DFT results

1. MnNi5 (Cmmm, no. 65): PBEsol ΔEf -0.05 eV per atom